Simulation summary

r2SCAN gives TlPdTc2O8 (thallium palladium technetium oxide) (P-1) a maximum spin moment within an atomic sphere of 0.41 Bohr magnetons.
r2SCAN predicts that the Ba-Ag-Zn compound Ba2Ag3Zn2 (Cmcm) has an interband ε_2 at 0.5 eV of 71, an interband ε_2 at 0.75 eV of 49, an interband ε_2 at 1 eV of 38, an interband ε_2 at 1.25 eV of 27, an interband ε_2 at 1.5 eV of 22 and an interband ε_2 at 2 eV of 12.
r2SCAN gives the Y-Mg-Cu-Ag compound Y3Mg3Cu2Ag (P-62m) an optical dielectric constant (real part, 633 nm) of -10 and an imaginary relative permittivity (2nk) at 633 nm of 18.
r2SCAN predicts that the Sc-Ni-Ag compound Sc5Ni4Ag (P4/mmm) has a number of electrons in occupied 3d states per Sc atom of 1.9, a scandium 3d band centre (filled states only, Fermi level at zero) of -2.12 eV, a number of electrons in occupied 3d states per Ni atom of 8.9, a nickel 3d band centre (filled states only, Fermi level at zero) of -2.14 eV, a number of electrons in occupied 4d states per Ag atom of 9.7 and a silver 4d band centre (filled states only, Fermi level at zero) of -5.39 eV.
r2SCAN predicts that LaAuAl4 (Cmcm) has an absorption cross section per particle volume (C_abs/V) for a small sphere immersed in water, 400 to 700 nm of 12 μm²/μm³ and an absorption cross section per particle volume (C_abs/V) for a small sphere immersed in water, 700 to 1350 nm of 4.2 μm²/μm³.
r2SCAN predicts that BaNbF6 (barium niobium fluoride) (R-3m) has a dE_g/dP of 3.8 meV/GPa, a theoretical volumetric deformation potential of the energy gap of -0.16 eV, a theoretical V(∂E_g^dir/∂V) of -0.52 eV, a d ln M/d ln V of 0.03 and a bulk modulus under hydrostatic loading of 41.7 GPa.
r2SCAN+rVV10 predicts that K2NaSbSe4 (I-42m) has an average QTAIM atomic volume of K of 21.1 Å³, an average QTAIM atomic volume of Na of 10.6 Å³, an average QTAIM atomic volume of Sb of 21.6 Å³ and an average QTAIM atomic volume of Se of 39.5 Å³.
r2SCAN+rVV10 predicts that Na3Ce2AcTe6 (sodium cerium actinium telluride) (C2/m) has a maximum spin moment within an atomic sphere of 1.05 Bohr magnetons.
r2SCAN+rVV10 gives ordered Ba0.25Sr0.75Cu (P3m1) a CIE L* of 83, an a* (CIELAB colour) of 2, a color parameter b* of 17 and a CIELAB chroma C* of 17.
r2SCAN+U predicts that CrSnF4 (chromium tin fluoride) (C2/c) has a CBM effective mass of 0.74 mₑ.
r2SCAN gives sodium cyanate (NaOCN) (R3m) an ab-plane hole mass of 3.8 mₑ and a hole mass parallel to the c-axis of 4.3 mₑ.
r2SCAN+rVV10 predicts that C4H6N2O6 (P-1) has an average QTAIM atomic volume of C of 4.3 Å³, an average QTAIM atomic volume of H of 2.0 Å³, an average QTAIM atomic volume of O of 16.5 Å³ and an average QTAIM atomic volume of N of 13.3 Å³.